crystal, space group, theory, magnetic moment [μB/atom]
NbTaBaO6, P2/m, r2SCAN, 0.00